First-principles data

Sc6SbSe5 in C2/m; DFT (PBEsol); V/N 20.4 Å³/atom
orthorhombic ordered Cd0.2Hg0.4Mg0.4S0.8Se0.2 in Imm2, #44; r2SCAN meta-GGA (remark: doubtful: the cell and its end members may not have kept one structure); alloy formation enthalpy from the Imm2 parent compounds Cd3Mg2S4Se and Hg3Mg2S4Se 5.261 meV per atom